## zincblende silicon carbide, Mo$_{\mathrm{Si}}$, total magnetization (μB): 1 for q = +1, 2 for q = 0
DD-r²SCAN + one-dimensional multiphonon theory with HSE06 coupling results
remark: other routes probably dominate; such values missed their lab check badly, and real capture can be far faster
direct NMP electron capture cross section, 300 K, charge state +1: 1e-23 cm²